First-principles data

Within DD-PBE0 on HSE06 geometries, Si on B's site in BN [F-43m] (charge 0, spin 1/2, about C3v symmetry, nucleus: B with 4 N at 1.55 to 1.57 Å, 2.58 Å from the atom with the most spin, mean of 3 alike) (remark: this charge is never the stable one; the cell is far too small for this state) is found to have a ¹¹B Fermi contact term A_iso of -0.34 MHz, a dipolar hyperfine coupling T of ¹¹B (A∥ = a_iso + 2T) of 0.69 MHz, a ¹¹B quadrupolar coupling constant C_Q of 0.51 MHz and a Voronoi spin population of the atom of 0.015 electrons.